Crystal & Space group & Theory & Result & measured \\
\hline
Cu2ZnSiSe4 & I-42m, no. 121 & r2SCAN, averaged at 300 K & average effective mass of holes 0.72 m_0 & - \\
NaSbO2 & C2/c & r2SCAN, averaged at 300 K & average effective mass of holes 1.30 m_0 & - \\
orthorhombic PbBr2 & - & r2SCAN, averaged at 300 K & average effective mass of holes 1.86 m_0 & - \\
Na2TlBO3 & Pmmn, no. 59 & r2SCAN, averaged at 300 K & average effective mass of holes 0.91 m_0 & - \\
NaGeSbO5 & C2/c, no. 15 & r2SCAN, averaged at 300 K & average effective mass of holes 3.20 m_0 & - \\
In3AsTe2Br2 & P3m1 & r2SCAN+rVV10, averaged at 300 K & average effective mass of holes 0.94 m_0 & - \\
Ga3Te4Cl & P21/m & r2SCAN+rVV10, averaged at 300 K & average effective mass of holes 0.58 m_0 & - \\
strontium titanium nitride SrTiN2 & P4/nmm, no. 129 & a calculation of effective masses (r2SCAN on HSE06's structure, without spin-orbit coupling) & average effective mass of holes 0.60 m_0; electron DOS mass 1.08 m_0; m*e along the lightest axis 0.22 m_0; interband spacing to the next-higher band at the electron band edge 1.63 eV; r²SCAN hole DOS mass mdh 1.69 m_0; lowest hole effective mass in any crystal direction 0.42 m_0 & - \\
BiScO3 & C2/c & a calculation of effective masses (r2SCAN on HSE06's structure, without spin-orbit coupling) & average effective mass of holes 2.89 m_0; electron DOS mass 0.57 m_0; m*e along the lightest axis 0.38 m_0; maximum directional electron effective mass 0.78 m_0; interband spacing to the next-higher band at the electron band edge 0.74 eV; m*_DOS,h 4.26 m_0 & - \\
K3Au3P2 & R-3m & r2SCAN, without spin-orbit coupling, averaged at 300 K & average effective mass of holes 0.76 m_0 & - \\
CsSnI2Cl & Pnma & r2SCAN+rVV10, averaged at 300 K & average effective mass of holes 0.09 m_0 & - \\
WZ InAs & - & r2SCAN+rVV10, averaged at 300 K & average effective mass of holes 0.64 m_0 & InAs (F-43m): hole mass = 0.41 m_e (298 K) \\
yttrium copper telluride YCuTe2 & P3m1, no. 156 & a calculation of effective masses (r2SCAN on HSE06's structure, without spin-orbit coupling) & average effective mass of holes 0.49 m_0; electron DOS mass 1.775 m_0; m*e along the lightest axis 0.48 m_0; maximum directional electron effective mass 1.35 m_0; interband spacing to the next-higher band at the electron band edge 1.76 eV; m*_DOS,h 1.246 m_0 & - \\
thallium cadmium tin telluride Tl2CdSnTe4 & I-42m, no. 121 & r2SCAN+rVV10, averaged at 300 K & average effective mass of holes 0.41 m_0 & - \\
Be2P2S6 & C2/m, no. 12 & r2SCAN+rVV10, averaged at 300 K & average effective mass of holes 0.61 m_0 & - \\
LiNbS2 & R3m & r2SCAN+rVV10, averaged at 300 K & average effective mass of holes 0.59 m_0 & - \\
NbSeBr & R3m, no. 160 & r2SCAN+D4, averaged at 300 K & average effective mass of holes 6.50 m_0 & - \\
ThCoBi & F-43m & r2SCAN+rVV10, averaged at 300 K & average effective mass of holes 1.29 m_0 & - \\
calcium tin sulfide Ca3SnS4 & Pmmm, no. 47 & a calculation of effective masses (r2SCAN on HSE06's structure, without spin-orbit coupling) & average effective mass of holes 0.29 m_0; electron DOS mass 0.837 m_0; m*e along the lightest axis 0.441 m_0; maximum directional electron effective mass 0.479 m_0; interband spacing to the next-higher band at the electron band edge 1.36 eV; m*_DOS,h 0.418 m_0 & - \\
CsGeI2Br & Pm, no. 6 & r2SCAN+rVV10, averaged at 300 K & average effective mass of holes 0.10 m_0 & - \\
Li2CdGeO4 & I-42m, no. 121 & r2SCAN, averaged at 300 K & average effective mass of holes 2.35 m_0 & - \\
strontium cadmium tin oxide SrCdSn2O6 & R3, no. 146 & a calculation of effective masses (r2SCAN on HSE06's structure, without spin-orbit coupling) & average effective mass of holes 3.85 m_0; electron DOS mass 0.27 m_0; m*e along the lightest axis 0.27 m_0; maximum directional electron effective mass 0.29 m_0; interband spacing to the next-higher band at the electron band edge 4.46 eV; m*_DOS,h 8.50 m_0 & - \\
HfS3 & P21/m & a calculation of effective masses (r2SCAN on HSE06+D3's structure, without spin-orbit coupling) & average effective mass of holes 0.79 m_0; electron DOS mass 1.68 m_0; m*e along the lightest axis 0.28 m_0; maximum directional electron effective mass 38.24 m_0; interband spacing to the next-higher band at the electron band edge 0.79 eV; m*_DOS,h 1.74 m_0 & - \\
PbGeO3 & R-3, no. 148 & r2SCAN, averaged at 300 K & average effective mass of holes 0.95 m_0 & - \\
Li2BaSiSe4 & I-42m & r2SCAN+rVV10, averaged at 300 K & average effective mass of holes 0.79 m_0 & - \\
Li4(CN2)S & P4/mmm & r2SCAN+rVV10, averaged at 300 K & average effective mass of holes 1.03 m_0 & - \\
ZnGeTeO6 & P312 & PBE, averaged at 300 K & average effective mass of holes 3.96 m_0 & - \\
Zr2N2ICl & C2/m, no. 12 & r2SCAN+rVV10, averaged at 300 K & average effective mass of holes 1.12 m_0 & - \\
Hg5As2I4 & P21, no. 4 & r2SCAN+rVV10, averaged at 300 K & average effective mass of holes 2.50 m_0 & - \\
iron phosphide FeP4 & C2/c, no. 15 & PBE, averaged at 300 K & average effective mass of holes 0.60 m_0 & - \\
bismuth rhodium sulfide BiRhS & P213, no. 198 & r2SCAN+D4, averaged at 300 K & average effective mass of holes 0.43 m_0 & - \\
Ge2SiC3 & Cmc21, no. 36 & r2SCAN, averaged at 300 K & average effective mass of holes 0.88 m_0 & - \\